First-principles data

MgZn4O5 (space group R3m), -2.25% biaxial strain in the (0001) plane, other dimensions held
functional: PBE
E_strained − E_unstrained: 13.85 meV/atom
mean in-plane stress (negative in compression): -7.341 GPa

trigonal Ga2AlAs3 (space group P3m1, #156), +1.6% biaxial strain in the (0001) plane
functional: PBE
E_strained − E_unstrained: 4.950 meV/atom
mean in-plane stress (negative in compression): 2.174 GPa

trigonal MgZn3S4 (space group P3m1, #156), +2% biaxial strain in the (0001) plane
functional: MACE-MPA-0+D3(BJ) (machine-learned potential)
E_strained − E_unstrained: 6.618 meV/atom
mean in-plane stress (negative in compression): 2.555 GPa

monoclinic In3AlN4 (space group Cm, #8), -0.75% biaxial strain in the (001) plane
functional: GFN1-xTB (tight binding)
E_strained − E_unstrained: 0.648 meV/atom
mean in-plane stress (negative in compression): -0.890 GPa

monoclinic MgSiO3 (space group C2/m, #12), -1% biaxial strain in the (001) plane
functional: MACE-MPA-0 (machine-learned potential)
E_strained − E_unstrained: 1.505 meV/atom
mean in-plane stress (negative in compression): -2.650 GPa

trigonal Ba2HfTiSe6 (space group P-3m1, #164), +3% uniaxial strain along [0001], other dimensions held
functional: MACE-MPA-0 (machine-learned potential)
E_strained − E_unstrained: 6.015 meV/atom
uniaxial stress (tension positive): 2.290 GPa

trigonal InAlSb2 (space group P3m1, #156), +2% uniaxial strain along [11-20]
functional: PET-OMAD-S (machine-learned potential)
E_strained − E_unstrained: 2.228 meV/atom
uniaxial stress (tension positive): 1.149 GPa

orthorhombic SrPbTi2O6 (space group Imm2, #44), +1.5% uniaxial strain along [001]
functional: PBE+U
remark: doubtful: it includes the strain energy of another functional's geometry
E_strained − E_unstrained: 4.310 meV/atom

trigonal TaWAl10 (space group P312, #149), +2.4% uniaxial strain along [11-20]
functional: EAM (force field)
E_strained − E_unstrained: 1.454 meV/atom
uniaxial stress (tension positive): 1.047 GPa

trigonal TiO2 (space group P3221, #154), +1.6% biaxial strain in the (0001) plane, other dimensions held
functional: PET-OMAD-S (machine-learned potential)
E_strained − E_unstrained: 4.746 meV/atom
mean in-plane stress (negative in compression): 2.409 GPa

rhombohedral CuAlSSe (space group R3m, #160), -0.75% biaxial strain in the (11-20) plane
functional: PBE
E_strained − E_unstrained: 0.525 meV/atom
mean in-plane stress (negative in compression): -0.550 GPa

WMoS3Se (space group P3m1), +1.6% biaxial strain in the (0001) plane, other dimensions held
functional: PBE+D3(BJ)
E_strained − E_unstrained: 7.500 meV/atom
mean in-plane stress (negative in compression): 4.211 GPa

rhombohedral SrPbCl4 (space group R-3m, #166), +3% uniaxial strain along [11-20]
functional: PBE
E_strained − E_unstrained: 1.992 meV/atom
uniaxial stress (tension positive): 0.734 GPa

monoclinic Ti7NbN8 (space group C2/m, #12), +2% uniaxial strain along [100]
functional: PET-OMAD-S (machine-learned potential)
E_strained − E_unstrained: 3.512 meV/atom
uniaxial stress (tension positive): 5.852 GPa

MgSiN2 (space group R3m), +3% biaxial strain in the (0001) plane, other dimensions held
functional: PET-OMat-S+D3(BJ) (machine-learned potential)
E_strained − E_unstrained: 23.26 meV/atom
mean in-plane stress (negative in compression): 10.71 GPa

rock-salt CsCl, +2% biaxial strain in the (001) plane
functional: PBEsol
E_strained − E_unstrained: 3.161 meV/atom
mean in-plane stress (negative in compression): 0.644 GPa

monoclinic SnPbSSe (space group Pm, #6), -1.5% uniaxial strain along [010]
functional: LDA
E_strained − E_unstrained: 0.930 meV/atom
uniaxial stress (tension positive): -0.797 GPa

monoclinic Ga2InBAs4 (space group Pm, #6), +1.2% biaxial strain in the (001) plane
functional: r2SCAN
E_strained − E_unstrained: 3.247 meV/atom
mean in-plane stress (negative in compression): 1.959 GPa

orthorhombic perovskite BaTiO3, +3% uniaxial strain along [010]
functional: SevenNet-0 (machine-learned potential)
E_strained − E_unstrained: 4.587 meV/atom
uniaxial stress (tension positive): 3.380 GPa

Fe6PtNi (space group P4/mmm), -1% uniaxial strain along [100]
functional: SevenNet-0 (machine-learned potential)
E_strained − E_unstrained: 0.447 meV/atom
uniaxial stress (tension positive): -1.018 GPa

orthorhombic NbMo (space group Cmmm, #65), +1.5% biaxial strain in the (100) plane
functional: PET-OMat-S (machine-learned potential)
E_strained − E_unstrained: 8.040 meV/atom
mean in-plane stress (negative in compression): 5.021 GPa

Zr2SnPtS8 (space group C2/m), -1.2% biaxial strain in the (100) plane
functional: GFN1-xTB (tight binding)
E_strained − E_unstrained: 1.112 meV/atom
mean in-plane stress (negative in compression): -0.714 GPa

beta-GaS (space group P63/mmc, #194), +3% biaxial strain in the (0001) plane
functional: PBE+D3(BJ)
E_strained − E_unstrained: 15.12 meV/atom
mean in-plane stress (negative in compression): 3.555 GPa

trigonal SnGeSi4 (space group P3m1, #156), -0.75% uniaxial strain along [1-100]
functional: MACE-MPA-0 (machine-learned potential)
E_strained − E_unstrained: 0.380 meV/atom
uniaxial stress (tension positive): -0.692 GPa